First-principles data

AgS₂Ti [P3̄m1, trigonal]
functional: GGA-PBEsol
calculated band-gap energy: 0.00 eV

AuCl₆Cs₂Sb [Fm3̄m, cubic]
functional: PBEsol+D3
remark: doubtful: the gap is so narrow that the bands may be crossed or inverted
calculated band-gap energy: 0.11 eV